With hybrid DFT (HSE06), we obtain for GeSiS3 (space group P21/c) a calculated layer band gap of 3.31 eV.
Calculations on I2Pb (space group P63mc) with r2SCAN+rVV10 yield a calculated layer band gap of 2.95 eV, a calculated layer least direct gap of 3.30 eV and a calculated layer band gap with spin-orbit coupling of 2.12 eV.
With hybrid DFT (HSE06), we obtain for BiPaSe4 (space group P2/m) a calculated layer band gap of 2.16 eV.
Calculations on Sn2Te5 (space group C2/m) with hybrid DFT (HSE06) yield a calculated layer band gap of 1.53 eV.
Calculations on MnO8Re2 (space group C2/m) with r2SCAN+U+rVV10 yield a calculated layer band gap of 2.96 eV, a calculated layer least direct gap of 3.02 eV and a calculated layer band gap with spin-orbit coupling of 2.94 eV.
Calculations on CuPd3O8 (space group C2/m) with hybrid DFT (HSE06) yield a calculated layer band gap of 1.06 eV.
Calculations on CrS2 (space group P63/mmc) with hybrid DFT (HSE06) yield a calculated layer band gap of 1.18 eV.
With r2SCAN+rVV10, we obtain for AgTeF5 (space group Pnma) a calculated layer band gap of 3.88 eV and a calculated layer band gap with spin-orbit coupling of 3.74 eV.
With hybrid DFT (HSE06), we obtain for GaSb3Se6 (space group Cmc21) a calculated layer band gap of 1.78 eV.
Calculations on C10H10CaO8S2 (space group P-1) with hybrid DFT (HSE06) yield a calculated layer band gap of 3.80 eV.
With hybrid DFT (HSE06), we obtain for Pd3S8V2 (space group P-3m1) a calculated layer band gap of 2.74 eV.
Calculations on KTcH2F8 (space group P-1) with hybrid DFT (HSE06) yield a calculated layer band gap of 2.36 eV.
Calculations on Pb2Bi2Se2S3 (space group P-3m1) with hybrid DFT (HSE06) yield a calculated layer band gap of 1.27 eV.
Calculations on PuI2Cl (space group Immm) with hybrid DFT (HSE06) yield a calculated layer band gap of 2.77 eV.
Calculations on BrClHSc (space group P63mc) with hybrid DFT (HSE06) yield a calculated layer band gap of 4.29 eV.
Calculations on C10H10LiNO3 (space group C2) with r2SCAN+rVV10 yield a calculated layer band gap of 2.38 eV and a calculated layer least direct gap of 2.41 eV.